First-principles data

Q: What does HSE06 on r2SCAN geometries give for an O atom (bonded to 2 In and 2 Ga at 1.86 to 2.37 Å) in a-In-Ga-O (cation ratio In:Ga = 1:1) (melt-quench model no. 4, without defects) (remark: such values missed their lab check; a learned potential made the glass)?
A: The ¹⁷O quadrupole coupling constant (C_Q) is 3.23 MHz.

Q: What does HSE06-D3//r2SCAN+rVV10 give for Si(OEt)4 adsorbed on dried amorphous SiO2, with strained, exposed Si and 1.4 free OH per nm² (coverage 0.69 per nm², reacted: split into SiC6H15O3 (on O) and C2H5O (on Si), 1 Si-O bond opened) (remark: the same calculation in r2SCAN+rVV10 missed its lab check; one small patch, and a learned potential made the glass; the surface is metastable, as it has a lower form; other products may be lower)?
A: The reactive adsorption energy relative to the gas-phase molecule (negative = exothermic) is -2.36 eV.

Task: estimate the HSE06 on r2SCAN geometries result for a Ga atom (bonded to 4 O; 3.62 Å from the defect) at an O vacancy holding one H (charge -1; as H on metal; the missing O was bonded to 2 In, 1 Ga and 1 Zn; nearest metals In at 1.9 Å, Ga at 1.9 Å, Zn at 2.0 Å, In at 2.7 Å and Ga at 3.6 Å) in amorphous InGaZnO4 (cooled at 270 K/ps) (remark: such values missed their lab check; a learned potential made the glass; it may ionize in a larger cell; metals trap two of the electrons, and in HSE06 such forms are almost never as stable as charge +1).
Answer: quadrupole interaction constant C_Q of the ⁷¹Ga nucleus 25.0 MHz

Task: estimate the a collision-limit estimate on r2SCAN-D4//PBE0-D3(BJ) result for the gas-phase reaction SeCl(OSiMe3) → SeCl + OSiMe3 (remark: not checked against measurements).
Answer: log10 k$_{∞}$ (s⁻¹), upper bound, 200 °C -10.7, log10 k$_{∞}$ (s⁻¹), upper bound, 300 °C -5.6 and log10 k$_{∞}$ (s⁻¹), upper bound, 400 °C -2.0

Q: What does RPBE//rev-vdW-DF2 give for the reaction Ru(C6H6)(tmm)* + O* → Ru(CH2C(CH)CH2)(C6H6)* + OH* on Ru(0001) (tmm: trimethylenemethane)?
A: The barrier height from the separately adsorbed reactants is 1.28 eV.

Task: estimate the r2SCAN+rVV10 with HSE06 band edges result for Hf substituting for Mo (HfMo) in rhombohedral molybdenum(IV) sulfide.
Answer: ZPL for capture of a valence-band hole (initial charge state -2) 0.73 eV, reorganisation energy λ for hole capture by a centre of charge -2 0.02 eV and emission bandwidth at 300 K for hole capture by a center of charge -2 0.07 eV

Task: estimate the ωB97M-V//ωB97X-D3(BJ) result for gaseous ZrCl3I (name: trichloroiodozirconium).
Answer: contribution of iodine 5p atomic orbitals to the molecular orbital that loses an electron on vertical ionization 87 %, contribution of chlorine 3p atomic orbitals to the molecular orbital that loses an electron on vertical ionization 7 %, contribution of zirconium 4d atomic orbitals to the molecular orbital that loses an electron on vertical ionization 5 % and r$_{rms}$ (ionized orbital, vertical ionization) 1.8 Å

Task: estimate the harmonic transition-state theory on optB88-vdW//rev-vdW-DF2 result for the reaction SiN(CH3)2* → N(CH3)2* + Si* on Si-terminated hexagonal MoSi2(10-11) (remark: the same calculation in rev-vdW-DF2 missed its lab check on barriers).
Answer: log10 of the forward rate coefficient in s⁻¹ at 200 °C 3.3, log10 of the forward rate coefficient in s⁻¹ at 300 °C 4.9, log10 of the forward rate coefficient in s⁻¹ at 400 °C 5.9 and log10 of the reverse rate constant in s⁻¹ at 300 °C, per site at unit coverages 6.2

Q: What does rev-vdW-DF2//r2SCAN+rVV10 give for the ligand transfer F* + AlCl2(CH3) → Cl* + AlFCl(CH3), which hands Cl to a top Hf atom (originally bonded to 5 F and 1 O) on amorphous HfO$_{2}$ film surface carrying 6.7 fluorine atoms per nm² (lateral cell area of 1.19 nm²) (remark: not checked against measurements; one patch of a glass that a learned potential made; the surface is metastable, as it has a lower form)?
A: The pre-reaction adsorption energy, negative for a bound state is -1.86 eV, the ΔE (separated reactants → separated products) is 0.00 eV, the reaction energy from the separated reactants to the adsorbed products, before desorption is -1.69 eV and the desorption energy of the gaseous reaction product is 1.69 eV.

Task: estimate the HSE06 result for Al substituting for Ti (AlTi) in anatase titania (I4$_{1}$/amd, No. 141) (charge 0, spin 1/2, about Cs symmetry, nucleus: Ti with 6 O at 1.88 to 2.28 Å, 2.28 Å from the atom with the most spin) (remark: a lower, rearranged state exists).
Answer: ⁴⁷Ti principal hyperfine coupling constant (smallest in magnitude) 1.71 MHz, ⁴⁷Ti hyperfine matrix eigenvalue with the second-largest absolute value 1.77 MHz, ⁴⁷Ti principal hyperfine coupling constant (largest in magnitude) 1.86 MHz and core contribution to A$_{iso}$(⁴⁷Ti) -0.47 MHz

Q: What does a collision-limit estimate on ωB97M(2)//PBE0-D3(BJ) give for the gas-phase reaction [Sn(NEtMe)2]2 → 2 Sn(NEtMe)2 (remark: not checked against measurements)?
A: The log10 k$_{∞}$ (s⁻¹), upper bound, 200 °C is 5.7, the log10 k$_{∞}$ (s⁻¹), upper bound, 300 °C is 8.2 and the log10 k$_{∞}$ (s⁻¹), upper bound, 400 °C is 9.9.

Q: What does ωB97M-V/C-PCM//B3LYP-D4 give for the aqueous cleavage of the Ga-P bond of Ga(OH)2(H2O)-PH2 (a cluster model of GaP) by OH⁻ (1 further explicit water, etchant at 1 mol/L, an alternative to the lowest path found, hydrolysis) (remark: this method missed its lab check; the metal has fewer neighbors than in many solids, so may react far more easily than its film; the metal may hold too few waters; with so few waters the separated reactants lie too high, so the etchant seems too reactive; ωB97M-V's barriers on metals are below measured ones)?
A: The Δ‡G at 25 °C (greatest increase from the reactants or any preceding local minimum) is 126.7 kJ/mol.